Calculated properties

Task: estimate the HSEsol result for CoNiCu3Al5 (P4mm).
Answer: net magnetization 0.1 μB per atom

Task: estimate the SCAN+rVV10 result for ErV2Ga4 (I4/mmm).
Answer: net magnetization 0.4 μB per atom

Task: estimate the HSE06 result for the (110) facet of Ta2Nb2CrN5 (I4mm, #107) (6.5-Å-thick slab) (remark: not the ground state).
Answer: net magnetization 0.3 μB per atom

Task: estimate the r2SCAN result for a thin (10-10)-oriented layer of Ti2NiAl3 (slab thickness of about 9 Å, surface indexed in the ordered cell).
Answer: net magnetization 0.4 μB per atom

Task: estimate the PBEsol result for the (110) facet of IrCo2Al (P4/mmm, #123) (5.5-Å-thick slab).
Answer: net magnetization 0.3 μB per atom

Q: What does HSE06+D3(BJ) give for a two-dimensional (2D) nanosheet of neptunium(III) iodide (Cmcm, #63) (2L)?
A: The net magnetization is 1.0 μB per atom.

Q: What does r2SCAN give for Fe8Co6MnNi (Fmmm, #69)?
A: The net magnetization is 2.4 μB per atom.

Task: estimate the WC result for the (001) facet of manganese fluorotitanate (Fm-3m, #225) (15.8-Å-thick slab).
Answer: net magnetization 0.6 μB per atom

Q: What does r2SCAN give for the (010) facet of ZrMnP (Pnma, #62) (7.2-Å-thick slab)?
A: The net magnetization is 0.9 μB per atom.

Q: What does r2SCAN give for the (001) surface of Co2PtNi2 (C2/m) (4.0 Å film)?
A: The net magnetization is 1.2 μB per atom.

Q: What does BEEF-vdW give for the (110) facet of Ni2Cu (C2/c, #15) (10.7-Å-thick slab)?
A: The net magnetization is 0.3 μB per atom.

Task: estimate the PBEsol result for MnCo3B2 (Fmm2, #42).
Answer: net magnetization 0.9 μB per atom

Q: What does PBEsol+U give for a thin (001)-oriented layer of Ni4ZnO5 (~7 Å thick ({110} of the parent cubic lattice), outermost Ni replaced by Fe)?
A: The net magnetization is 1.2 μB per atom.

Q: What does HSE12 give for the (100) facet of Ti2Pt3Zn (C2/m, #12) (8.2-Å-thick slab)?
A: The net magnetization is 0.1 μB per atom.

Q: What does r2SCAN+rVV10 give for YTiGe (I4/mmm)?
A: The net magnetization is 0.6 μB per atom.

Task: estimate the PBEsol result for the (100) facet of Sc3FeC4 (Immm, #71) (5.0-Å-thick slab).
Answer: net magnetization 0.1 μB per atom

Q: What does r2SCAN give for the (100) facet of plutonium oxide chloride (P4/nmm, #129) (9.8-Å-thick slab)?
A: The net magnetization is 1.7 μB per atom.

Q: What does r2SCAN give for the (11-20) facet of Co3Cu2Al2 (R3m, #160) (3.9-Å-thick slab)?
A: The net magnetization is 0.8 μB per atom.

Task: estimate the PBEsol result for DyPtGa (Pnma).
Answer: net magnetization 1.6 μB per atom

Q: What does r2SCAN+D3(BJ) give for the (100) facet of Rb2TiF5 (Immm, #71) (10.0-Å-thick slab)?
A: The net magnetization is 0.1 μB per atom.

Q: What does TPSS give for Mg4Zn2CoNiF16 (P-1)?
A: The net magnetization is 0.2 μB per atom.

Task: estimate the HSE06 result for the (100) facet of manganese aluminum (Pmma, #51) (21.3-Å-thick slab).
Answer: net magnetization 1.7 μB per atom

Q: What does PBEsol give for the (110) facet of RuCo2GeSi2 (P4mm, #99) (8.1-Å-thick slab)?
A: The net magnetization is 0.0 μB per atom.

Q: What does r2SCAN give for Fe3Pt2Ni (C2/m, #12)?
A: The net magnetization is 1.7 μB per atom.

Task: estimate the r2SCAN result for Zr3MoV2Si3 (Amm2, #38).
Answer: net magnetization 0.4 μB per atom

Task: estimate the v2-sregTM result for the (11-20) surface of Mn2AsSb (P-6m2) (3.7 Å film).
Answer: net magnetization 1.7 μB per atom

Q: What does PBEsol give for the (100) facet of CoAg3Cu2 (C2/m, #12) (8.2-Å-thick slab)?
A: The net magnetization is 0.2 μB per atom.

Task: estimate the HSE06 result for the (100) facet of CoIn2 (Fddd, #70) (7.7-Å-thick slab).
Answer: net magnetization 0.5 μB per atom

Task: estimate the LDA result for a (100) film of TaSiP (about 8 Å thick (on the ordered crystal's own axes), with V for the outermost Ta).
Answer: net magnetization 0.0 μB per atom

Q: What does HSEsol give for Y4Co3Ga (Pmm2)?
A: The net magnetization is 0.3 μB per atom.

Q: What does r2SCAN+rVV10 give for a two-dimensional (2D) nanosheet of Mg2CoBr6 (P-31m, #162) (layer count 1)?
A: The net magnetization is 0.3 μB per atom.

Q: What does HSE06 give for NdRh2P2 (P4/nmm)?
A: The net magnetization is 0.6 μB per atom.